Task: estimate the MACE-MPA-0 (machine-learned potential) result for the scandium tantalum oxide ScTaO4 (Cmmm, no. 65).
Answer: lowest ω_opt(Γ) (< 0 if imaginary) 16.12 cm⁻¹